DFT results

half-Heusler HfRhAs (space group F-43m) by MS2 => formation energy -0.95 eV/atom
Sn2Sc2Se5 (space group P-3m1, trigonal) by LDA => formation energy -1.08 eV/atom